First-principles data

When a freestanding (010)-oriented HfO2 thin film 6 cation layers thick, cut from the ferroelectric orthorhombic Pca2_1 phase (polar along c, each face carrying 2 NH3 per 26 Å² surface cell) is calculated with r2SCAN+rVV10 (remark: not checked against measurements; sensitive to the arrangement of H), the vacuum-level difference ΔE_vac between the two sides (absolute value) is 0.01 eV and the IE shift vs. bare film (from bulk Ev, avg. of both faces) is -2.56 eV.